DFT results

## Ag in Fm-3m, neutral N interstitial, 27-atom cell, from the pure elements
rev-vdW-DF2 results
remark: doubtful: it includes the strain energy of another functional's geometry
defect formation energy: 2.96 eV

## Ti$_4$CN$_3$ (010) in No. 12, 7.5 Å thick
DFT-PBEsol results
average DOS within approximately ±0.2 eV of the Fermi level: 0.395 states/eV per atom

## ferroelectric orthorhombic zirconium dioxide (100), 10.5 Å thick
DFT-r2SCAN results
IP: 7.60 eV

## Ag$_3$Cu$_3$Sn$_2$ intermetallic in No. 6, neutral Sn on the Ag site (site 1 of 3), supercell of 32 atoms
DFT-r2SCAN results
average DOS within approximately ±0.4 eV of the Fermi level: 0.238 states/eV per atom

## wurtzite silicon carbide (10-10), d$_{slab}$ = 13.3 Å, hydrogen termination
HSE06@PBE results
IP: 5.51 eV

## W$_2$MoS$_6$ (tungsten molybdenum sulfide) in No. 8, neutral O interstitial, 27-atom cell, chemical potentials of the pure elements
DFT-PBE results
remark: doubtful: it includes the strain energy of another functional's geometry
defect formation energy: 2.33 eV

## ordered Ge$_{0.125}$Si$_{0.875}$ in No. 12, neutral Ge on the Si site (site 1 of 7), supercell of 32 atoms
DFT-PBEsol results
average nearest-neighbor outward relaxation at the defect site: 0.034 Å
maximum host-atom displacement: 0.040 Å

## Al2GaInN4 in Pm, C_N defect (next to 3 Al and 1 Ga), x_C = 6.25%
DFT-PBE results
net spin magnetization integrated over the cell: 1 μB
maximum local spin moment: 0.330 μB

## Zr$_2$RuC (zirconium ruthenium carbide) in No. 194
DFT-r2SCAN results
lattice parameter along the a axis: 3.255 Å
lattice parameter c: 13.62 Å

## Bi$_2$YSbS$_6$ in No. 8, 2D sheet, 1-layer
HSE06@PBE results
remark: doubtful
IP: 6.26 eV

## ordered AgBr$_{0.75}$Cl$_{0.25}$ in No. 221, neutral Cl vacancy defect, 32-atom cell, chemical potentials of the pure elements
DFT-PBE results
defect formation energy: 2.50 eV

## Rb$_4$SeS$_4$ in No. 215
HSE06@PBE results
calculated band gap: 1.87 eV